Simulation summary

1. a-InGaZnO$_4$ (cooling rate 3 K/ps), In atom (neighbours O at 2.11, 2.12, 2.22, 2.24 and 2.29 Å; nearest metal Zn at 3.00 Å; 4.64 Å from the defect) at an O vacancy (charge +1; the missing O was bonded to 1 In, 1 Ga and 2 Zn; nearest metals Ga at 1.9 Å, Zn at 2.0 Å, Zn at 2.3 Å, In at 2.5 Å and Zn at 3.0 Å): LAK on r2SCAN geometries (remark: not checked against measurements; a learned potential made the glass; the isotropic part lacks core polarization; this form is never the stable one in HSE06) isotropic ¹¹⁵In hyperfine coupling 151 MHz, principal ¹¹⁵In hyperfine value (smallest in size) 147 MHz, principal ¹¹⁵In hyperfine value (middle in size) 147 MHz, principal ¹¹⁵In hyperfine value (largest in size) 160 MHz
2. wurtzite-type AlN with calcium substituted on 16.7% and zirconium on 16.7% of the cation sites, (0001)-oriented film at 0% biaxial strain, single Al$_{32}$Ca$_8$Zr$_8$N$_{48}$ special quasirandom structure: r2SCAN (remark: not checked against measurements) longitudinal sound speed along c at open circuit 8.15 km/s
3. reaction TiCpCl3* + Al* → TiCpCl2* + AlCl* on Al-terminated Al3Ti(110): harmonic transition-state theory on r2SCAN+rVV10//rev-vdW-DF2 (remark: the same calculation in rev-vdW-DF2 missed its lab check on barriers; may include the slab's own magnetism; a lower path, on which other bonds change too, may exist) log10 of the backward rate constant in s⁻¹ (300 °C, per site at unit coverages) -3.1
4. InP (F-43m) with Mg on 6.25% of the In sites (1.2×10²¹ cm⁻³), periodic array of neutral dopants, at the undoped r2SCAN+rVV10 lattice, no spin-orbit coupling: TASK on r2SCAN geometries (remark: the same calculation in HSE06 missed its lab check) rise of the absorption edge (undoped host with as many holes in rigid bands) 0.502 eV, optical effective mass (undoped host with as many holes in rigid bands) 0.520 m_e, unscreened plasma energy (undoped host with as many holes in rigid bands) 1.80 eV
5. gas-phase reaction Li(acnac) → Li + acnac, acnac: 4-methylamino-3-penten-2-onato: a collision-limit estimate on ωB97M(2)//PBE0-D3(BJ) (remark: not checked against measurements) log10 of an upper bound on the high-pressure rate constant in s⁻¹ (200 °C) -30.3, log10 of an upper bound on the high-pressure rate constant in s⁻¹ (300 °C) -22.1, log10 of an upper bound on the high-pressure rate constant in s⁻¹ (400 °C) -16.3
6. CH$_3$O on Br-precovered Mo(110) (5.3 Br/nm²), surface cell area 1.12 nm²: rev-vdW-DF2 (remark: the layer rearranges into a higher form than its reference, and a lower one may exist) net Bader charge on the adsorbate -0.60 e, work function change on adsorption -0.32 eV, highest harmonic wavenumber of the adsorbate 3021 cm-1
7. the aqueous cleavage of the Si-N bond of Si(NH2)2F-NHSiH3 (a cluster model of silicon nitride) by water (helped by F⁻), 3 further explicit waters, etchant at 1 mol/L, associative path: LC-ωPBE-D3(BJ)/SMD//B3LYP-D4 (remark: this method missed its lab check) Gibbs energy of the third intermediate relative to the separated reactants (adduct, 25 °C) 37.2 kJ/mol, Gibbs energy of the fourth transition state relative to the separated reactants (Si-N breaks, 25 °C) 44.9 kJ/mol, Gibbs energy of the product complex relative to the separated reactants (25 °C) -37.5 kJ/mol
8. bare ruthenium (0001) substrate, band of the skeletal bend at N bonded to two C and two Ru (mixed with the skeletal bend at Ru bonded to N and 9 Ru; the 3rd highest in wavenumber of 3 such; one mode per cell) at the reacting site before the step NMe2* + H* → HNMe2 (earlier: HNMe2 dissociates at a bond to H), cell area 1.0 nm²: rev-vdW-DF2 (remark: such values missed their lab check in r2SCAN+rVV10) harmonic wavenumber 296 cm-1
9. reaction Ir(acac)(CO)2(g) + 9/2 CH3OH(g) → Ir(s) + 4 CH3CHO(g) + 7/2 HCHO(g) + H2O(g), acac: acetylacetonate: rev-vdW-DF2 (remark: this method missed its lab check, putting depositions too far uphill) electronic reaction energy 3.36 eV, reaction free energy with each gas at 1 bar (200 °C) 0.51 eV, reaction free energy with each gas at 1 bar (300 °C) 0.04 eV, reaction free energy with each gas at 1 bar (400 °C) -0.44 eV
10. bare Mo(110) versus α-cristobalite SiO2(101) with 4.9 single silanols per nm², initial uptake of MoCl5 after the inhibitor aniline (100 Pa; a layer with a one-molecule gap in each cell wherever it stays), precursor supplied at 10 Pa: transition-state theory on rev-vdW-DF2//r2SCAN+rVV10 (no better than guessing on published processes) (remark: this method missed its lab check on sticking probabilities; first steps on ideal surfaces, not a film's selectivity; this approach missed its lab check on selectivity; uptake on Mo(110) may be too high; uptake on hydroxylated cristobalite may be too high) log10 of the uptake rate on Mo(110) over that on hydroxylated cristobalite (250 °C) 0.0, log10 of the uptake rate on Mo(110) over that on hydroxylated cristobalite (400 °C) 0.2, log10 of the uptake rate on Mo(110) over that on hydroxylated cristobalite (550 °C) 0.8
11. zinc-blende GeSi (space group F-43m), Al$_\text{i}$, ordered host, 1×10²⁰ defects per cm³ in charge state +1, excluding free-carrier scattering: HSE06 (partly with r2SCAN force constants) + T-matrix and Boltzmann transport (remark: the same calculation in r2SCAN missed its lab check on dopants that give free carriers; from a small supercell, whose images affect the defect strongly; the real, disordered material conducts heat much less well) lattice thermal conductivity at 200 K 106 W/(m K), lattice thermal conductivity at 400 K 58.1 W/(m K), lattice thermal conductivity at 600 K 42.0 W/(m K)
12. amorphous In-Zn oxide (In:Zn = 2:1), O atom (bonded to 1 In and 3 Zn; 2.45 Å from the defect) at an O vacancy holding two H (charge +2; as one H on metal and a hydroxyl; the missing O was bonded to 2 In and 2 Zn; nearest metals In at 2.0 Å, Zn at 2.1 Å, In at 2.7 Å, Zn at 3.3 Å and Zn at 3.4 Å): LAK on r2SCAN geometries (remark: such values missed their lab check; a learned potential made the glass) quadrupole coupling C_Q of ¹⁷O -2.08 MHz